DFT results

## uncovered W(100) substrate, one impact of a neutral 25 eV He atom, incidence along the surface normal, impact parameter 1.87 Å with respect to first-layer W and 0.60 Å with respect to W at 1.5 Å depth, surface temperature 0 K, depth counted downward from the top host atom
r2SCAN molecular dynamics results
remark: one trajectory, not a mean
gain in potential energy (at 12 fs): 17.55 eV
gain in potential energy (at 12.9 fs): 13.84 eV
gain in potential energy (at 17.5 fs): 12.36 eV
gain in potential energy (at 22.7 fs): 3.05 eV
gain in potential energy (at 26.8 fs): 0.88 eV
gain in potential energy (at 30.7 fs): 0.48 eV

## fluorinated monoclinic HfO$_{2}$($\bar{1}$11) surface with 18.3 F atoms per nm², one impact of a neutral 25 eV F atom, incidence ⊥ surface, F 1.14 Å off the incident axis at height 1.0 Å, Hf 1.30 Å off it at depth 0.5 Å, slab T = 0 K, depth from the top host atom (+ below, − above)
r2SCAN molecular dynamics results
remark: one trajectory, not a mean
gain in potential energy (at 26.7 fs): 7.48 eV
gain in potential energy (at 32.2 fs): 7.96 eV
gain in potential energy (at 39.6 fs): 11.55 eV
gain in potential energy (at 93.7 fs): 14.77 eV
gain in potential energy (at 177.8 fs): 10.37 eV
gain in potential energy (at 239.6 fs): 9.60 eV